Calculated properties

- NiO₂Se [P1, no. 1]: r²SCAN+U formation energy -0.7 eV/atom
- Cs2NaPO4 [P21/m]: DFT (r2SCAN) formation energy -2.4 eV/atom
- MoRuTi₂ [P4/mmm, no. 123]: DFT (r2SCAN) formation energy -0.4 eV/atom
- Cr₅MoV₄ [P4/mmm, no. 123]: DFT (r2SCAN) formation energy 0.0 eV/atom
- Au₇Cu₃ [C2/m, no. 12]: DFT (r2SCAN) formation energy 0.0 eV/atom
- Bi₆O₁₂Os [R-3, no. 148]: DFT (r2SCAN) formation energy -1.3 eV/atom
- RhSc₂ [Fddd, no. 70]: DFT (r2SCAN) formation energy -0.7 eV/atom
- HgK₂Na₂Sb₂ [R-3m, no. 166]: r²SCAN+rVV10 formation energy -0.5 eV/atom